r2SCAN + Boltzmann transport with electron-phonon scattering gives L10 PtZn (remark: this method missed its lab check) a phonon-limited resistivity at 295 K (along a) of 3.60 μΩ cm, a phonon-limited resistivity at 295 K (along c) of 2.43 μΩ cm, a phonon-limited resistivity at 295 K (from the conductivity's mean over directions) of 3.10 μΩ cm and an electron mean free path at 295 K, as ρλ over the phonon-limited resistivity of 34.8 nm. HSE06 on r2SCAN geometries predicts that an O atom (bonded to 1 In and 2 Ga; 3.65 Å from the defect) at an O vacancy holding one H (charge -1; as H on metal; the missing O was bonded to 1 In and 2 Ga; nearest metals Ga at 1.9 Å, In at 2.5 Å, Ga at 2.7 Å, In at 3.0 Å and In at 3.6 Å) in amorphous In-Ga-Zn-O (In:Ga:Zn = 1:2:1) (remark: such values missed their lab check; a learned potential made the glass; metals trap two of the electrons, and in HSE06 such forms are almost never as stable as charge +1; includes a lasting rearrangement of the glass) has a quadrupole coupling C_Q of ¹⁷O of 6.56 MHz. scalar-relativistic PBE0 gives an isolated pair of neutral Si and Se atoms (lowest electronic state found, head-on collision, by centre-of-mass energy) (remark: not checked against measurements) a distance of closest approach (at 1 eV) of 1.575 Å, a distance of closest approach (at 3 eV) of 1.528 Å, a distance of closest approach (at 10 eV) of 1.412 Å, a distance of closest approach (at 30 eV) of 1.227 Å, a distance of closest approach (at 100 eV) of 0.950 Å and a distance of closest approach (at 300 eV) of 0.710 Å. B2GP-PLYP-D3(BJ)//ωB97X-D3(BJ) gives I⁻ formation via the gas-phase ion-pair process TeI + e → I⁻ + Te⁺ + e (remark: not checked against measurements) a thermochemical threshold energy at 0 K of 7.76 eV. rev-vdW-DF2 predicts that CH3C(CH2)(CH3)NH2 on Mo(110) (remark: this method missed its lab check) has a formation energy (against CH4(g), NH3(g) and H2(g)) of 1.40 eV. HSE06 (relaxed in HSE06) predicts that the O2 interstitial in amorphous InGaZnO4 with a low mass density of 4.75 g cm⁻³ (at a site beside a void where it rests at charge 0 as a triplet O2 molecule, with O bonded to no metal, and O bonded to no metal, Fermi level at the conduction band minimum, against O2 gas) (remark: a learned potential made the glass; not checked against measurements, and a related check on crystals missed; without dispersion; one site in one model) has a formation energy (charge -1) of -0.06 eV and a formation energy (charge -2) of 0.10 eV. r2SCAN predicts that an As dangling bond (backed by one As, one Ga and one In) with O in place of the As near the interface of Al2O3 on As-terminated In0.5Ga0.5As(001) (0.9 Å into the In0.5Ga0.5As from interface 1, the upper As-terminated (001) face of In0.5Ga0.5As against Al2O3) (remark: one site in one model; one charge is only metastable; includes a wider rearrangement of the stack; the same calculation in HSE06 missed its lab check) has a transition level above valence band of In0.5Ga0.5As (0/-2) of -0.06 eV and a transition level above valence band of In0.5Ga0.5As (-1/-2) of -0.28 eV. RPBE on r2SCAN+rVV10 geometries predicts that one Ta atom on free-standing monolayer 1H-MoS2 with two neighbouring S vacancies in the upper face (remark: the same calculation in r2SCAN+rVV10 missed its lab check) has an energy relative to the free atom (at the transition state for passing through) of -2.88 eV and an energy relative to an adatom on the pristine sheet (at the transition state for passing through) of -0.57 eV. r2SCAN with semicore states predicts that an O atom (bonded to 1 In, 1 Ga and 1 Zn at 1.86 to 2.13 Å) in amorphous In-Ga-Zn-O (In:Ga:Zn = 1:1:2) (defect-free, quenched sample 5) (remark: such values missed their lab check; a learned potential made the glass) has a quadrupole coupling C_Q of ¹⁷O of 4.50 MHz. r2SCAN predicts that F migration by the interstitial mechanism in PtAl2 (space group Fm-3m) (at the highest saddle for diffusion in three dimensions, F next to 3 Al) (remark: rough, from a coarse k-mesh) has a relaxation volume of 6.1 Å³. r2SCAN predicts that gadolinium-doped tetragonal HfO2 (space group P42/nmc) with Gd on 12.5% of its cation sites and compensating vacancies on 3.12% of its O sites (clamped to the polar phase's (111) plane at +2% biaxial strain, in its own lowest orientation, one quasi-random Hf28Gd4O62 cell) (remark: not checked against measurements; the tetragonal cell is distorted, and is tetragonal only on average) has a shortest edge of the pseudocubic cell of 5.171 Å, a middle edge of the pseudocubic cell of 5.172 Å and a longest edge of the pseudocubic cell of 5.185 Å. r2SCAN+rVV10 predicts that a free-standing (110) film of 5 cation layers cut from polar orthorhombic (Pmn21) HfO2 (indexed on a 3.4 × 5.1 × 3.8 Å cell, with 2 × (O replaced by 2 F) on each face per 47 Å² cell) (remark: not checked against measurements) has a mean bond length in cation layer 1 (counted from the surface, mean of both faces) of 2.083 Å, a mean bond length in cation layer 2 (counted from the surface, mean of both faces) of 2.129 Å and a mean bond length in cation layer 3 (counted from the surface, mean of both faces) of 2.128 Å. r2SCAN+rVV10//rev-vdW-DF2 predicts that the reaction Ir(MeCp)(chd)(g) + 9/4 (CH3)3CNH2(g) → Ir(s) + 75/8 C2H4(g) + 9/4 HCN(g) (chd: 1,3-cyclohexadiene) (remark: this method missed its lab check, putting depositions too far uphill) has an electronic reaction energy of 10.80 eV, a reaction free energy with each gas at 1 bar (200 °C) of 3.20 eV, a reaction free energy with each gas at 1 bar (300 °C) of 1.80 eV and a reaction free energy with each gas at 1 bar (400 °C) of 0.41 eV. r2SCAN predicts that the polar Pca2₁ phase of Hf0.5Zr0.5O2 with 3.12 cat.% Be and compensating vacancies on 1.56% of O sites ((111) film at -2% biaxial strain, one quasi-random Zr16Hf15BeO63 cell) (remark: not checked against measurements) has a mean static permittivity (at fixed strain) of 24.7, a static permittivity normal to the film (at fixed strain) of 24.3, a mean optical permittivity of 4.82, a static permittivity along the long axis a (at fixed strain) of 22.1, a static permittivity along b (at fixed strain) of 24.9 and a static permittivity along the polar axis c (at fixed strain) of 27.0. PBEsol gives Ca/Zr co-substituted AlN in the layered hexagonal phase, kept flat, with cation-site fractions of 12.5% and 12.5%, respectively (stress-free, one quasi-random Al36Ca6Zr6N48 cell) (remark: not checked against measurements) a lattice constant a of 3.437 Å and a lattice constant c of 4.352 Å. PBE0-D3(BJ)//ωB97X-D3(BJ) predicts that the gas-phase ion-pair formation e⁻ + Y(EtCp)2 → Y(EtCp)⁺ (rearranged) + EtCp⁻ + e⁻ (remark: not checked against measurements) has a thermochemical threshold energy at 0 K of 7.60 eV. r2SCAN predicts that N on O's site in α-Al2O3 (space group R-3c) (charge 0, C2 symmetry, atom: the defect's N, with 4 Al as neighbours) has an on-site force constant (stiffest axis, with all other atoms held) of 25.2 eV/Å², an on-site force constant (middle axis, with all other atoms held) of 19.0 eV/Å² and an on-site force constant (softest axis, with all other atoms held) of 10.7 eV/Å². rev-vdW-DF2 gives the reaction Ni(acac)2* → Ni(acac)* + acac* on Al/Ni-terminated NiAl(110) precovered with 2.4 CH3 per nm² (1.64 nm² cell, acac: acetylacetonate) (remark: this method missed its lab check on clean surfaces' barriers; only an estimate, as no saddle converged) an activation barrier from the adsorbed reactant of 0.51 eV. r2SCAN predicts that BaCdGe (space group P63/mmc) (r2SCAN structure) (remark: its Fermi surface is small, so slight doping could change this greatly) has a ballistic conductance per area (across the (0001) plane) of 0.0220 ×10¹⁵ S/m², a ballistic conductance per area (across the (10-10) plane) of 0.0410 ×10¹⁵ S/m², a ballistic conductance per area (across the (11-20) plane) of 0.0412 ×10¹⁵ S/m² and a ballistic conductance per area (across the (10-11) plane) of 0.0390 ×10¹⁵ S/m². r2SCAN+rVV10 predicts that a single Ru adatom on Ru(0001) with Zn in a quarter of its top layer (remark: not checked against measurements; the slab's magnetism may be an artefact; the added element's arrangement is assumed) has a hopping diffusion barrier in the easiest direction of 1.043 eV. r2SCAN+rVV10 gives Ta6/Cu(111) (lowest heaped or upright form) a shortest Ta-Ta distance within the cluster of 2.62 Å, a shortest distance to a surface Cu atom of 2.48 Å, a net Bader charge on the cluster of 2.03 e, a net Hirshfeld spin moment on the cluster of 0.0 μB and an adhesion energy against the free cluster frozen in this shape (positive if bound) of 15.05 eV. PBEsol ΔSCF on r2SCAN+rVV10 geometries gives a C atom (bonded to H and 2 O, and to Si of the surface) of intact adsorbed HCOOH on clean NiSi(010) surface (indexed in Pnma with b as the shortest axis) (coverage 0.89 per nm²) (remark: not checked against measurements; the thin slab distorts; the surface is metastable, as it has a lower form) a core-level C 1s binding-energy shift (relative to C bonded to H and 2 O in gaseous HCOOH, after adding the adsorbate-free surface's work function) of -4.06 eV. r2SCAN+rVV10 predicts that (dimethylamino)dimethyl(3,3,3-trifluoropropyl)silane adsorbed on amorphous Si3N4 surface with 4.3 NH2 nm⁻² and 4.3 NH nm⁻² (1.16 nm² cell) (remark: not checked against measurements; one patch of a glass that a learned potential made; the slab has a lower form) has a molecular adsorption energy (negative if bound) of -0.90 eV. transition-state theory on r2SCAN+rVV10 predicts that MoCl5 adsorbed on bare Co(0001) (0.84 nm² cell) (remark: the adsorbed molecule has a nearly broken bond) has a Arrhenius activation energy of molecular desorption (250 °C) of 4.62 eV, a log10 of the prefactor of molecular desorption in s⁻¹ (250 °C) of 17.4, a log10 of the rate constant of molecular desorption in s⁻¹ (150 °C) of -37.7, a log10 of the rate constant of molecular desorption in s⁻¹ (250 °C) of -27.1, a log10 of the rate constant of molecular desorption in s⁻¹ (350 °C) of -20.0 and a log10 of the rate constant of molecular desorption in s⁻¹ (450 °C) of -14.8.